rhombohedral V4Mo (R-3m), P = 8 GPa by r2SCAN (remark: without LO-TO splitting) → highest optical phonon frequency at Γ 282 1/cm